Simulation summary

[r2SCAN meta-GGA] monoclinic HfO2, W_Hf-Sr_Hf, lowest-energy configuration for each charge state (remark: the supercell may bias an open shell's anisotropy; not checked against measurements): lowest principal value of the elastic dipole tensor for q = -1, E_F = E_VBM (positive = expansive) = 5.9 eV, median eigenvalue of P_ij for q = -1 and E_F = E_v (positive = lattice expansion) = 11.4 eV, P_1 in the -1 charge state for E_F = E_v (elastic dipole principal values ordered P_1 ≥ P_2 ≥ P_3, positive for dilatation of the crystal) = 17.0 eV
[rev-vdW-DF2] tellurium-for-selenium substitution paired with a neighbouring selenium vacancy within the same selenium sublayer of free-standing 1L 2H-WSe2 (remark: such values missed their lab check): (0/-1) acceptor level above the valence band = 1.47 eV, (0/-1) acceptor level below the conduction band = 0.13 eV, absolute (0/-1) transition level (vacuum level = 0) = -3.85 eV
[TASK on r2SCAN geometries] AlSb (F-43m) with Mg on 3.12% of the Al sites (5.4×10²⁰ cm⁻³), periodic array of neutral dopants, at the undoped r2SCAN+rVV10 lattice, no spin-orbit coupling (remark: not checked against measurements): number of valence-band holes per acceptor = 1
[HSE06 hybrid DFT] monoclinic InGaZnO4 (P2/m, No. 10), F_i-Li_Zn, Ga and Zn ordered in rows, charge -1, spin 1/2, about C1 symmetry, nucleus: Ga with 1 F at 1.87 Å and 5 O at 1.90 to 2.14 Å, 2.14 Å from the atom with the most spin: ⁶⁹Ga quadrupole coupling constant = -25.7 MHz, asymmetry parameter η = 0.76, integrated spin magnetization in the atom's Voronoi volume = -0.004 electrons, spin-up minus spin-down s occupation in the atom's PAW sphere = -0.002 electrons, integrated p spin density inside the atomic PAW sphere = -0.003 electrons, integrated d spin density inside the atomic PAW sphere = 0.001 electrons